{"formula": "B3C3Ce", "sg": "R3m", "case": "ε_biax = -1.5% in the (0001) plane", "xc": "GGA-PBEsol", "lattice constant a [Å]": 5.933, "lattice constant c [Å]": 6.387, "density [g/cm³]": 5.336, "mean distance to the nearest neighbour [Å]": 1.661, "shortest distance from B to its first shell of neighbours [Å]": 1.526, "longest distance from B to its first shell of neighbours [Å]": 1.595}
{"formula": "MgO6Ti2Zn", "sg": "Cm", "xc": "GGA-PBEsol", "volume [Å³/atom]": 11.5}